Simulation summary

Compound & Theory & Valence-band edge of the film above that of the substrate [eV] & Conduction-band edge of the film above that of the substrate [eV] \\
\hline
NiPS₃ (001)/K₃P (101̄0) interface & r²SCAN+rVV10 with HSE06 band edges & -1.50 & 0.619 \\
Li₂Se (110)/PbZrO₃ (100) interface & r²SCAN+rVV10 with HSE06 band edges & 0.620 & 0.763 \\
LiI (100)/cubic SrZrO₃ (100) interface & r²SCAN+rVV10 with HSE06 band edges & 2.00 & 2.12 \\
OsSi (110)/SrGa₄O₇ (001) interface & r²SCAN+rVV10 with HSE06 band edges & 2.74 & -0.842 \\
I41/a CaWO4(001) on I-42d CuBS2(101) & r²SCAN+rVV10 with HSE06 band edges & -3.36 & -0.515 \\
LiF (100)/RbCaF₃ (100) interface & r²SCAN+rVV10 with HSE06 band edges & -0.0563 & 3.08 \\
hexagonal GaN (101̄0)/Zr₃GeO₈ (001) interface & r²SCAN+rVV10 with HSE06 band edges & 2.16 & -0.354 \\
CaO (100)/InGaO₃ (0001) interface, fit 2 & r²SCAN+rVV10 with HSE06 band edges & 1.93 & 3.95 \\